Simulation summary

Compound  System  Method  Remark  Result
amorphous SiO2 with 4.1 OH per 100 Å² of surface  reaction Mo(CO)6 → Mo(CO)5* + CO at a full inhibitor layer of butyltrihydroxysilane (bound by Si(nBu)(OH)3 + H* → SiC4H11O2* + H2O; 2.8 per nm²), less one molecule per cell,, 1.45 nm² cell, gas at 10 Pa  transition-state theory on optB88-vdW//r2SCAN+rVV10  not checked against measurements; an unconfirmed saddle; one patch of a glass that a learned potential made; the slab has a lower form; with estimated vibrations  log k (base 10, k in s⁻¹) for the surface reaction from the adsorbed state at 250 °C -0.6
beta-carborundum  W dopant on a C site, with the pure elements as reservoirs  r2SCAN with HSE06 band edges  not checked against measurements  defect formation energy E^f for a mid-gap Fermi level 8.08 eV; energetically most favorable charge state, Fermi level halfway between VBM and CBM 2 e